Calculated properties

Compound & Space group & Method & Result \\
\hline
Mg$_{6}$SSe$_{5}$ & C2/m & DFT-PBEsol & calculated band gap E$_{g}$ 1.9 eV \\
Mo$_{6}$SnPb & Pm-3 & PET-OMat-S (machine-learned potential) & formation energy referenced to the Pm-3n phases of Mo$_{3}$Sn and Mo$_{3}$Pb 2.447 meV atom⁻¹ \\